formula	symmetry	case	theory	remark	Si-29 contact hyperfine constant [MHz]	anisotropic HF interaction constant b for ²⁹Si (defined by A∥ = a + 2b) [MHz]
4H-SiC	P63mc	interstitial C, 4H polytype, charge 0, spin 1, about Cs symmetry, nucleus: Si with 4 C at 1.85 to 1.89 Å, 5.33 Å from the atom with the most spin, mean of 4 alike	PBEsol on HSE06 geometries	the isotropic part lacks core polarization	-17.0	-0.96